Sc<sub>5</sub>Ir<sub>6</sub>Zn [No. 71] was studied in r²SCAN, where its spectral reflectance R(λ) at 450 nm equals 37 %, its spectral reflectance R(λ) at 550 nm equals 53 %, its spectral reflectance R(λ) at 633 nm equals 61 % and its spectral reflectance R(λ) at 650 nm equals 62 %.
K<sub>4</sub>BeAs<sub>2</sub> [No. 166] was studied in r2SCAN + spin-orbit coupling, where its valence-band spin splitting equals 0.00 meV, its VB spin-splitting coefficient α equals 0.00 eV Å, its conduction-band spin splitting equals 0.00 meV and its spin-splitting parameter α of the conduction band equals 0.00 eV Å.
Within r²SCAN, Y<sub>10</sub>Sn<sub>4</sub>C<sub>3</sub> [No. 139] is found to have an absorption cross section per unit volume of a small sphere in water from 400 to 700 nm of 15 μm²/μm³ and an absorption cross section per unit volume of a small sphere in water from 700 to 1350 nm of 4.8 μm²/μm³.
Within r²SCAN, Ti<sub>5</sub>Zn<sub>4</sub>Al [No. 123] is found to have a total magnetic moment per atom of 0.3 Bohr magnetons per atom.
Within r²SCAN, Lu<sub>3</sub>Ir<sub>2</sub>Ge<sub>3</sub> [No. 63] is found to have a Ge 4s electron count per atom (filled states) of 1.3, a band center ε_4s − E<sub>F</sub> of occupied Ge states of -9.28 eV, a Ge 4p electron count per atom (filled states) of 3.0 and a band center ε_4p − E<sub>F</sub> of occupied Ge states of -3.47 eV.
Mn<sub>2</sub>AlO<sub>4</sub> [No. 62] was studied in r2SCAN+U, where its effective hole mass along the crystallographic c axis equals 1.8 mₑ, its b-axis hole mass m<sub>h</sub>,b equals 3.9 mₑ and its effective hole mass parallel to a equals 35 mₑ.
Within r²SCAN, Mg<sub>2</sub>MnPd<sub>6</sub> [No. 136] is found to have a size of the Mn NMR quadrupolar coupling C<sub>Q</sub> of 11.5 MHz and a highest NQR transition frequency for Mn of 3.18 MHz.
Within r²SCAN, BaAu2Si2 [P4/nmm] is found to have a minimum Au–Si interatomic distance of 2.58 angstrom and a minimum Ba–Si interatomic distance of 3.44 angstrom.